Within r²SCAN, TiRhCoGe in R3m, #160 ((0001) in-plane biaxial strain of +0.8%) is found to have a magnetic moment of 0.00 μB/atom.

PuGe in Pnma (+0.5% biaxial strain in the (100) plane) was studied in GGA-PBEsol, where its magnetic moment equals 2.91 μB/atom.

Within r²SCAN+D3(BJ), VWS3Se in P3m1, #156 is found to have a magnetic moment of 0.16 μB/atom.

MgSrCaFeO6 in F-43m was studied in SCAN, where its magnetic moment equals 0.40 μB/atom.

RuYF6 in R-3m, #166 (keeping the RuAuF6 lattice) was studied in r²SCAN, where its magnetic moment equals 0.12 μB/atom.

TiW2CrN4 in P3m1, #156 (P3m1 chemical order, 4% hetero-pairs) was studied in HSE, where its magnetic moment equals 0.42 μB/atom.

Mn3Co4Si in I4/mmm, #139 was studied in LDA, where its magnetic moment equals 1.59 μB/atom.

Within GGA-PBEsol, FeCo3Ag in Cmcm, #63 is found to have a magnetic moment of 1.50 μB/atom.

CoGeO3 in R32 (spins alternating (10-10) planes) was studied in HSE, where its magnetic moment equals 0.00 μB/atom.

When CuCr2S4 (spinel, Fd-3m) is measured, the saturation moment per atom is 0.654 μB (4 K). CuCr2S4 (copper thiochromite) in C2/m, #12 was studied in GGA-PBEsol (remark: not the ground state), where its magnetic moment equals 0.29 μB/atom.

Within OFR2, Li2MoF6 (lithium hexafluoromolybdate(IV)) in P312, #149 ((0001) in-plane biaxial strain of -1.5%) is found to have a magnetic moment of 0.22 μB/atom.

Within LDA, Fe3Co3Pt2 in Pmm2, #25 is found to have a magnetic moment of 1.67 μB/atom.

Sc2MoS in R-3m, #166 was studied in WC, where its magnetic moment equals 0.16 μB/atom.

Mn3Sn in Pm-3m was studied in r²SCAN+SOC (remark: not the ground state), where its magnetic moment equals 2.82 μB/atom.

Ca4RuO6 in R-3c (-2.4% uniaxial strain along [0001], other dimensions held) was studied in r²SCAN, where its magnetic moment equals 0.18 μB/atom.

RbCrTeO6 in P312, #149 was studied in LDA, where its magnetic moment equals 0.11 μB/atom.